## [Sr(C<sub>2</sub>H<sub>5</sub>O<sub>7</sub>P<sub>2</sub>)(H<sub>2</sub>O)<sub>7</sub>]⁻ in aqueous solution, dodecahedral, singlet, ligand bound by 1 phosphoryl O, protonated at alcohol O and phosphoryl O; ligand, in any protonation state: 1-hydroxyethane-1,1-diphosphonate
ωB97M-V/SMD//B3LYP-D4 with 12 explicit outer waters results
summed IAO partial charge of the outer waters: -0.26 e